HSE06 on r2SCAN geometries predicts that an O atom (bonded to 2 In and 1 Zn; 3.85 Å from the defect) at an O vacancy holding one H (charge -1; as H on metal; the missing O was bonded to 4 In; nearest metals In at 1.8 Å, In at 1.9 Å, In at 2.1 Å, In at 2.8 Å and Ga at 3.7 Å) in amorphous In-Ga-Zn oxide (In:Ga:Zn = 5:1:3) (remark: such values missed their lab check; a learned potential made the glass; it may ionize in a larger cell; metals trap two of the electrons, and in HSE06 such forms are almost never as stable as charge +1) has a ¹⁷O quadrupolar coupling constant C_Q of 3.29 MHz.
r2SCAN with semicore states gives an O atom (bonded to 3 In at 2.04 to 2.12 Å) in a-In-Zn-O (cation ratio In:Zn = 5:1) (defect-free, quenched sample 5) (remark: such values missed their lab check; a learned potential made the glass; the sign means little, as η is near 1) a ¹⁷O quadrupolar coupling constant C_Q of -4.66 MHz.
LAK on r2SCAN geometries predicts that an O atom (bonded to 1 In and 3 Zn; 3.84 Å from the defect) (the higher in coupling of 2 such) at an O vacancy (charge +2; the missing O was bonded to 4 Zn; nearest metals Zn at 2.2 Å, Zn at 2.4 Å, Zn at 2.5 Å, Zn at 2.8 Å and Zn at 3.5 Å) in a-In-Zn-O (cation ratio In:Zn = 1:3) (remark: such values missed their lab check; a learned potential made the glass; the sign means little, as η is near 1) has a ¹⁷O quadrupolar coupling constant C_Q of -2.24 MHz.
r2SCAN meta-GGA gives an O atom (bonded to 4 Zn; 2.97 Å from the defect) at an O vacancy holding two H (charge +2; as one H on metal and a hydroxyl; the missing O was bonded to 1 In, 1 Ga and 2 Zn; nearest metals Zn at 2.0 Å, Zn at 2.0 Å, In at 2.2 Å, Ga at 2.4 Å and Zn at 3.4 Å) in amorphous mixed oxide of indium, gallium and zinc in the atomic proportions 1:1:2 (remark: such values missed their lab check; a learned potential made the glass) a ¹⁷O quadrupolar coupling constant C_Q of -0.87 MHz and a η (EFG) of 0.32.